Calculated properties

formula  system  functional  remark  quadrupole coupling eQVzz/h of ¹⁰¹Ru [MHz]
4H-carborundum  ruthenium substitutional on silicon, 4H polytype, charge +1, spin 1/2, on the hexagonal site of Si, about C1 symmetry, nucleus: Ru with 4 C at 1.95 to 1.97 Å, part of the defect and with the most spin  r2SCAN on HSE06 geometries  not checked against measurements; sensitive to the k-mesh; rough, as it's sensitive to the k-mesh; the sign means little, as η is near 1  -143